Crystal; Space group; Method; Remark; Highest Γ-point phonon frequency [cm⁻¹]
Ca3In3Si2TaO14; P321; MACE-MPA-0 (machine-learned potential); without LO-TO splitting; 917
VMnCoPd; Pmmm; LDA; "doubtful; without LO-TO splitting"; 282
Ir7Fe2; P-31m; PBEsol; "not the ground state; without LO-TO splitting"; 255
Ta3RhFe2Al3; P-62m; PBEsol; without LO-TO splitting; 391
TaF3Br; C2/m; rVV10; without LO-TO splitting; 633
CdAu5P; P4/mmm; PBEsol; without LO-TO splitting; 214
RbIrS2; P63/mmc; PET-OMat-S (machine-learned potential); without LO-TO splitting; 329
PtAgCuAl; Pmmm; EAM (force field); "doubtful: it relaxed to a cell whose proportions differ from the given one's by over 8%; without LO-TO splitting"; 296
ZrMoSiC3; P3m1; PET-OMat-S (machine-learned potential); without LO-TO splitting; 770
YScCO; R-3m; PBEsol; without LO-TO splitting; 633
GeCO4; I-4; vdW-DF2; without LO-TO splitting; 896
Pt3Ir2Al; Cmmm; SevenNet-0 (machine-learned potential); without LO-TO splitting; 286